DFT results

Pb4SnSe2Te3 in I4mm, tetragonal, (100) face, 6.7-Å-thick slab | DFT-HSE06 | ionization potential (IP) 4.5 eV
InAl2As3 in Pmn21, (100) surface, 6.2 Å film | MS0 | ionization potential (IP) 5.5 eV
BaMnP2Se8 in P-3, (11-20) surface, 9.1 Å film | r2SCAN+rVV10 | ionization potential (IP) 5.5 eV
Pb4CdSTe4 in R-3m, (11-20) surface, 8.8 Å film | HSE12 | ionization potential (IP) 5.2 eV
Rb3LaCl6 in C2/m, monoclinic, (010) face, 16.0-Å-thick slab | DFT-PBEsol | ionization potential (IP) 6.9 eV
Ag3AuS2 in Ibam, orthorhombic, (010) face, 19.0-Å-thick slab | HSE12+SOC | ionization potential (IP) 5.3 eV
Zn3S2Te in Imm2, (100) surface, 9.9 Å film | DFT (LDA) | ionization potential (IP) 5.9 eV
Mg3S2Se in Cc, (010) surface, 12.2 Å film | DFT-r2SCAN | ionization potential (IP) 6.6 eV
Ca3CrN3 in Cmcm, orthorhombic, (001) face, 12.5-Å-thick slab | r2SCAN+rVV10 (remark: doubtful) | ionization potential (IP) 3.2 eV
Y2Ge3N4O3, (100) surface slab, slab thickness of about 8 Å, indexed in the ordered cell, N atoms nearest the surface replaced with Sb | DFT-r2SCAN | ionization potential (IP) 4.2 eV
caesium calcium iodide (CsCaI3) in R-3c, rhombohedral, (10-10) face, 10.0-Å-thick slab | DFT-HSE06 | ionization potential (IP) 6.8 eV
Cs2PbF6 in P-3m1, trigonal, (11-20) face, 9.6-Å-thick slab | DFT-PBEsol | ionization potential (IP) 8.2 eV
CsZnInP2 in C2/m, monoclinic, (010) face, 8.3-Å-thick slab | DFT-r2SCAN | ionization potential (IP) 3.8 eV
Na2ThP2 in P-3m1, trigonal, (11-20) face, 10.9-Å-thick slab | DFT-HSE06 | ionization potential (IP) 4.1 eV
CsInBr3 in Fm-3m, cubic, (110) face, 12.1-Å-thick slab | DFT-PBEsol | ionization potential (IP) 5.1 eV
In2Ga2P3As in P3m1, trigonal, (11-20) face, 6.0-Å-thick slab | DFT-PBEsol | ionization potential (IP) 5.4 eV